Task: estimate the harmonic transition-state theory on RPBE//rev-vdW-DF2 result for Mo(PF₃)₄(ads) → Mo(PF₃)₃(ads) + PF₃(ads) on Mo(110) (remark: an earlier saddle may be higher).
Answer: log10 k_fwd (s⁻¹) at 200 °C 9.8, log10 k_fwd (s⁻¹) at 300 °C 10.3, log10 k_fwd (s⁻¹) at 400 °C 10.6 and log₁₀(k_−1/s⁻¹), reverse step, per site with θ = 1 for each reacting adsorbate, T = 300 °C 2.5

Task: estimate the harmonic transition-state theory on r2SCAN+rVV10//rev-vdW-DF2 result for RuF₅* + Al* -> RuF₄* + AlF* on Ru (0001) (remark: the same calculation in rev-vdW-DF2 missed its lab check on barriers; further bonds break past the saddle).
Answer: base-10 logarithm of the per-site forward rate constant in s⁻¹ at 200 °C and unit coverages 10.6, base-10 logarithm of the per-site forward rate constant in s⁻¹ at 300 °C and unit coverages 11.0, base-10 logarithm of the per-site forward rate constant in s⁻¹ at 400 °C and unit coverages 11.2 and log₁₀(k_−1/s⁻¹), reverse step, per site with θ = 1 for each reacting adsorbate, T = 300 °C -7.8